First-principles data

Formula; Case; Theory; Remark; E_ads for reactive adsorption from the gas phase (negative if exothermic) [eV]
trisilylamine adsorbed on Si(100)-(2×1), with one F on each dimer atom; coverage 0.85 per nm², reacted: split into Si3NH8F (with F from the surface, unbound) and H (on Si), 1 Si-H bond opened; HSE06-D3//r²SCAN+rVV10; "not checked against measurements; other products may be lower"; -1.26